First-principles data

crystal; case; theory; remark; initial-state effect on the carbon 1s binding-energy shift with respect to C bound to H and C in gas-phase C2H2 [eV]
Si(100)-(2×1), with one Cl on each dimer atom; "C atom (in C2H2; bonded to H and C, and to Cl of the surface) of reacted C2H2 (turned into C2H2Cl (with Cl from the slab, on Si)), coverage 0.85 per nm²"; r2SCAN ΔSCF on r2SCAN+rVV10 geometries; "not checked against measurements; other products may be lower"; 2.44